At the r2SCAN level, Mg8ZnN6 (P63/mcm) shows a lattice thermal conductivity along a at 300 K by the Boltzmann equation in r2SCAN of 6.09 W/(m K), a lattice thermal conductivity along b at 300 K by the Boltzmann equation in r2SCAN of 6.09 W/(m K), a lattice thermal conductivity along c at 300 K by the Boltzmann equation in r2SCAN of 8.66 W/(m K), a free path beyond which half of the heat is carried at 300 K by the Boltzmann equation in r2SCAN of 44.8 nm, a mean lattice thermal conductivity with one isotope of each element at 300 K by the Boltzmann equation in r2SCAN of 7.13 W/(m K) and a share of the heat-carrying phonons' scattering that is by four-phonon collisions at 300 K by the Boltzmann equation in r2SCAN of 4.1 %.